DFT results

Compound  System  Method  Remark  Shortest Ti–Ti bond [angstrom]  Upper end of the Ti–Ti bond-length range [angstrom]  Ti–Hf bond length to the adsorbate [angstrom]
bare Ti(0001)  surface Ti atom (bonded to 12 Ti, and to Hf of the adsorbate; 0.6 Å below the adsorbate-free surface's top heavy atom) beside reacted HfCl4 (split into Cl2Hf (on Ti) and 2 × Cl (on Ti)), coverage 0.84 per nm²  r2SCAN+rVV10  other products may be lower  2.56  3.67  2.48